We ran PBEsol on Au at a substitutional site (AuFe) in ferrite (iron) (remark: the same calculation in RPBE missed its lab check) and found that its principal value of the isotropic elastic dipole tensor, P (positive = expansive) is 11.6 eV.
We ran r2SCAN ΔSCF on r2SCAN+rVV10 geometries on a C atom (in C4F4; bonded to F and 2 C) of reacted hexafluorobutadiene (split into 2 × F (on Al) and C4F4 (on Al and Ni)) on bare NiAl(110) (coverage 1.08 per nm²) (remark: not checked against measurements; other products may be lower) and found that its core-level C 1s binding-energy shift (relative to C bonded to 2 C and F in gaseous C4F6, after adding the adsorbate-free surface's work function) is -3.29 eV, its initial-state part of the C 1s shift (relative to C bonded to 2 C and F in gaseous C4F6, after adding the adsorbate-free surface's work function) is 0.12 eV and its final-state (screening) part of the C 1s shift (relative to C bonded to 2 C and F in gaseous C4F6, after adding the adsorbate-free surface's work function) is -3.41 eV.
We ran PBEsol on r2SCAN geometries on an additional cesium atom in the amorphous SiO₂ matrix (E_F at midgap) (remark: not checked against measurements; a learned potential made the glass) and found that its minimum-energy charge state q is 1 e.
We ran LAK on r2SCAN geometries on an O atom (bonded to 3 In at 2.08 to 2.14 Å) in amorphous InGaZnO4 (defect-free, quenched sample 2) (remark: such values missed their lab check; a learned potential made the glass) and found that its ¹⁷O quadrupole coupling C_Q (eQV_zz/h) is 4.53 MHz.
When the surface reaction CH₃N(C)CH₃_ads → CH₃N(C)CH₂_ads + H_ads on single-crystal Rh(111) is calculated with optB88-vdW//rev-vdW-DF2 (remark: not checked against measurements), the reaction energy for separately adsorbed reactants and products is 0.47 eV.
We ran r2SCAN+rVV10 on the reaction Hf(NO3)4 → HfN4O12* (scission of its N-O bond) on bare Mo(110) (1.12 nm² cell) (remark: not checked against measurements; other bonds change too) and found that its reaction energy before product desorption, relative to the separated reactants is -10.32 eV.
When gaseous SiH3(nBu) is calculated with PBE0-D3(BJ), the molecular dipole moment is 0.98 D, the orbital energy of the HOMO is -8.36 eV, the theoretical HOMO/LUMO gap, ΔE_H-L is 8.18 eV, the zero-point correction is 385.5 kJ/mol, the S°(298 K) is 358 J/(mol K) and the harmonic frequency of the mode with the highest IR intensity is 2207 cm⁻¹.
We ran HSE06 on r2SCAN+rVV10 geometries on an isolated slab with 6 metal-atom layers built from bulk ferroelectric Pca21 HfO₂ in the (010) orientation (polar along c, each face carrying 3 H₂O per 26 Å² surface cell) (remark: this method missed its lab check; some molecules are loosely bound and turn easily; sensitive to the arrangement of H; the k-mesh can miss a band edge) and found that its bulk-referenced IP of the surface with the higher vacuum energy is 7.27 eV and its bulk-referenced IP of the surface with the lower vacuum energy is 7.22 eV.
We ran LAK on r2SCAN geometries on a Ga atom (bonded to 5 O; 3.97 Å from the defect) at an O vacancy holding two H (charge 0; as two H on metals; the missing O was bonded to 4 Ga; nearest metals Ga at 1.8 Å, Ga at 2.1 Å, Ga at 2.2 Å, Ga at 2.3 Å and Ga at 3.2 Å) in amorphous Ga₂O₃ (remark: such values missed their lab check; a learned potential made the glass) and found that its gallium-71 quadrupolar coupling C_Q is 14.8 MHz.
When P21/c HfO₂ with 18.8% of the cations replaced by Sc, charge-balanced by O vacancies at 4.69% site concentration (0 GPa, Hf₂₆Sc₆O₆₁ quasirandom supercell, single configuration) is calculated with HSE06 on r2SCAN+rVV10 geometries (remark: not checked against measurements; the polar phase is strongly distorted; a more distorted form of the stress-free polar phase is lower), the energy above the polar orthorhombic phase (Pca2_1) is -71.4 meV per formula unit.
When a B-vacancy complex (BSi–VSi) in silicon (total spin moment of 0 μB in the +1 charge state and 1 μB in the 0 charge state) is calculated with HISS (remark: this method missed its lab check), the transition level ε(+/0) measured from the VBM is 0.37 eV and the transition level ε(+/0) measured down from the CBM is 1.05 eV.
We ran r2SCAN+rVV10 on monoclinic (P21/c) HfO2 with Al on 6.25% of the cation sites and compensating vacancies on 1.56% of the O sites (clamped to the polar phase's (001) plane at 0% biaxial strain, in its own lowest orientation, one quasi-random Hf30Al2O63 cell) (remark: not checked against measurements) and found that its ε_r^S (static, mean) is 17.1, its clamped out-of-plane static dielectric constant with the long axis normal to the film and the 2-fold axis in-plane is 14.6, its mean optical dielectric constant is 4.50, its ε_min^S (static, smallest principal value) is 14.3, its middle eigenvalue of the static dielectric tensor at fixed strain is 18.2 and its highest principal static relative permittivity at constant strain is 18.8.
When the reaction Ru(CH2CHCH2)2(cod)(g) + 28 O3(g) → Ru(s) + 14 CO2(g) + 11 H2(g) + 28 O2(g) (cod: 1,5-cyclooctadiene) is calculated with optB88-vdW//rev-vdW-DF2 (remark: this method missed its lab check, putting depositions too far uphill), the ΔE_rxn (electronic) is -93.26 eV, the reaction Gibbs energy at 200 °C with all gaseous species at partial pressures of 1 bar is -110.58 eV, the reaction Gibbs energy at 300 °C with all gaseous species at partial pressures of 1 bar is -113.87 eV and the reaction Gibbs energy at 400 °C with all gaseous species at partial pressures of 1 bar is -117.13 eV.
When an O atom (neighbours Zn at 1.96 Å (which has 4 O), Zn at 2.02 Å (4 O), In at 2.09 Å (4 O), Zn at 2.10 Å (4 O); 2.3 Å from the defect) at an O vacancy (charge 0; the missing O was bonded to 2 In and 2 Zn; nearest metals Zn at 2.1 Å, In at 2.3 Å, Zn at 2.3 Å, In at 2.5 Å and Zn at 2.9 Å) in amorphous 5:1:6 indium-gallium-zinc oxide (convolved with a 1 eV broadening function, energies calibrated on the observed peak of ZnO) is calculated with r2SCAN with half a core hole (remark: such values missed their lab check; a learned potential made the glass; it may ionize in a larger cell), the O K-edge onset energy (σ = 0.25 Mb) is 530.81 eV, the center of gravity of the O K-edge absorption from 528 to 548 eV is 538.49 eV, the oxygen K-edge absorption peak energy (1st of 3 peaks) is 534.1 eV, the energy of the 2nd of 3 peaks in the O K-edge XANES is 538.0 eV and the O K-edge XAS peak energy E_peak (3rd of 3) is 542.7 eV.
We ran rev-vdW-DF2 on SiHBr₃ adsorbed on the Si-terminated (112) surface of tetragonal WSi₂ and found that its maximum Br-Si bond length within the adsorbate is 2.23 Å and its silicon–hydrogen bond length in the adsorbate is 1.48 Å.
When the Σ43 (335)[1-10] symmetric tilt grain boundary in fcc Ir is calculated with PBEsol + Landauer transport (remark: the same calculation in r2SCAN missed its lab check), the resistance-area product is 0.591 fΩ m², the ⟨R⟩, average electron reflection probability is 53.9 % and the Landauer conductance per unit area is 0.9124 ×10¹⁵ S/m².
We ran r2SCAN + one-dimensional multiphonon theory with HSE06 coupling on a Si-on-N antisite next to a N vacancy defect (SiN–VN) in β-silicon nitride (first N site 3-coordinate by Si, mean 1.74 Å, second N site 3-coordinate by Si, mean 1.74 Å, spin-only moments 1 μB (charge -1) and 0 μB (charge -2)) (remark: one charge is never the lowest (negative U); depends on where the coupling is taken; such values missed their lab check badly, and real capture can be far faster) and found that its direct non-radiative multiphonon capture cross-section for electrons at 300 K, defect initially in charge state -1 is 1e-21 cm².
When polar orthorhombic (Pca21) Hf0.25Zr0.75O2 with uncompensated vacancies on 4.69% of the O sites (stress-free, one quasi-random Zr24Hf8O61 cell, uniform polarization reversal with the polar and spacer layers swapping roles) is calculated with r2SCAN (remark: not checked against measurements; an electronic state is unsure), the ΔE(reversed − initial), same dopant site occupancy is 23.0 meV per formula unit.
When the reaction Al(acac)(CH3)2* → Al(acac)(CH3)* + CH3* on Al/Co-terminated CoAl(110) (acac: acetylacetonate) is calculated with optB88-vdW//rev-vdW-DF2 (remark: this method puts whole depositions too far uphill; the program warned about an electronic state), the reaction energy for separately adsorbed reactants and products is -0.45 eV.
We ran rev-vdW-DF2 on Cu(111) with adsorbed OC(O)CFO and found that its Bader charge on the adsorbate (net) is -0.68 e, its adsorption-induced work function change at a coverage of one adsorbate per 0.9 nm² is 0.83 eV and its ω_max of the adsorbate (harmonic) is 1841 cm⁻¹.
We ran B2GP-PLYP-D3(BJ)//ωB97X-D3(BJ) on the gas-phase dissociation AlFI2 → AlFI + I (remark: not checked against measurements) and found that its bond dissociation energy at 0 K is 3.38 eV.
We ran HSE06 on Hf2In5 (P4/mbm) (r2SCAN structure) and found that its mean Fermi velocity v_F is 5.75 ×10⁵ m/s.
When a single Al atom on unsupported pristine trigonal-prismatic (1H) monolayer WSe₂ at 6% equibiaxial tensile strain is calculated with r2SCAN+rVV10 (remark: this method missed its lab check), the binding energy at the global-minimum site with respect to the free atom, positive if bound is 2.78 eV, the transition-state energy for penetration relative to the free atom is -0.58 eV, the energy relative to bulk Al at its deepest site is 0.95 eV and the energy at the through-sheet saddle point with respect to bulk aluminum is 3.15 eV.
When aqueous-phase SiH(SiH₃)₂-SiH₃ (reactant, before attack at the bond written as a dash) is calculated with B3LYP-D4/C-PCM, the interatomic distance r(Si-Si) for the bond to the departing group is 2.346 Å.
When an O atom (neighbours Ga at 1.83 Å (which has 4 O), Zn at 1.94 Å (4 O), Zn at 2.02 Å (4 O); 3.4 Å from the defect) at an O vacancy (charge 0; the missing O was bonded to 1 Ga and 3 Zn; nearest metals Ga at 1.6 Å, Zn at 1.8 Å, Zn at 2.5 Å, Zn at 2.7 Å and Ga at 3.6 Å) in amorphous Ga-Zn oxide (Ga:Zn = 1:1) is calculated with r2SCAN (remark: not checked against measurements; a learned potential made the glass; with the core hole its sign may differ), the initial-state O 1s core-level binding energy shift relative to the O average in the defect-free film is -0.95 eV and the O 1s BE shift (initial state only, same atom, defective minus pristine) is -0.42 eV.
When the reaction O-H* + O-SiHCl2* → (O)2SiHCl* + HCl (later ligand exchange; following O-H* + SiHCl3 → O-SiHCl2* + HCl; the grafted Si is bonded to one O of the surface) on OH-terminated amorphous SiO₂ (4.1 OH/nm²) (1.45 nm² supercell) is calculated with ωB97M-V//r2SCAN+rVV10 with a CCSD(T) cluster correction (remark: not checked against measurements; one patch of a glass that a learned potential made), the energy of reaction to the separated products is 0.21 eV, the pre-desorption reaction energy (to adsorbed products) is -0.11 eV and the desorption energy of the volatile product is 0.32 eV.
When the gas-phase reaction Al(CH3CH(CH2)CH3)2(EtCp) → Al(CH3CH(CH2)CH3)(EtCp)(CH3) + CH3CHCH2 is calculated with ωB97M(2)//PBE0-D3(BJ) (remark: the same calculation in ωB97M-V missed its lab check on main-group barriers; a bond opens before this saddle, over an unknown barrier), the activation enthalpy at 298 K (one step) is 187.3 kJ/mol.
We ran RPBE on r2SCAN+rVV10 geometries on Ta adatom on a free-standing 1T-PtS₂ monolayer with a nearest-neighbour S divacancy across the layer, one vacancy in the top and one in the bottom face (remark: not checked against measurements; may not be converged; the empty opening is metastable; a lower state that displaces an atom of the sheet isn't counted) and found that its out-of-plane migration barrier through the layer, starting at the deepest site is 2.05 eV.
We ran transition-state theory on HSE06-D3(BJ)//r2SCAN+rVV10 on the reaction O-H* + MoO2Cl2 → O-MoO2Cl* + HCl at a full inhibitor layer of butylamine (bound by BuNH2 + OH* → C4H10N* + H2O; 3.6 per nm²), less one molecule per cell, on a-Al₂O₃ with a surface OH coverage of 7.2 per nm² (at a gas pressure of 10 Pa, in a 1.11 nm² simulation cell) (remark: not checked against measurements; an unconfirmed saddle; one patch of a glass that a learned potential made; the separated products may be too high; the slab has a lower form; with estimated vibrations) and found that its base-10 logarithm of the per-site net rate in s⁻¹ at 250 °C, assuming no competing reactions is 4.2, its base-10 logarithm of the per-site net rate in s⁻¹ at 400 °C, assuming no competing reactions is 4.0 and its base-10 logarithm of the per-site net rate in s⁻¹ at 550 °C, assuming no competing reactions is 3.5.
When loss of one H atom from adsorbed CH₃NCH₂ to the surface, forming CH₂NCH₂* and H*, on Si-terminated MoSi₂(112) in the tetragonal phase is calculated with RPBE//rev-vdW-DF2 (remark: not checked against measurements), the reaction energy for separately adsorbed reactants and products is -0.37 eV.
We ran r2SCAN ΔSCF on r2SCAN+rVV10 geometries on a surface Ti atom (bonded to 5 N, and to N of the adsorbate; level with the adsorbate-free surface's top heavy atom; one of 2 alike) beside intact adsorbed Hf(NMe2)4 on clean (100)-oriented TiN surface (coverage 0.86 × 10¹⁴ cm⁻²) (remark: its lab check passed, but had no case like this) and found that its XPS chemical shift of Ti 2p3/2 from the substrate component is 0.19 eV, its Ti 2p3/2 initial-state shift vs. the substrate line is 0.28 eV and its relaxation contribution to the Ti 2p3/2 chemical shift with respect to the substrate peak is -0.09 eV.
When one Ar atom in hydrogenated amorphous silicon carbonitride (SiCN:H) with 39% H (modelled as Si36N22C28H54) is calculated with PBE0-D3(BJ) on r2SCAN+rVV10 geometries (remark: not checked against measurements; the glass is a bond-switching model; in some cells the top is approximate, as no saddle converged), the energy barrier for permeation from the gas phase to the highest saddle point on the most favourable path through the glass, median across 5 simulation cells is 0.58 eV and the median migration energy E_m of 5 model cells (deepest site to the peak of the lowest-barrier path across the glass) is 0.70 eV.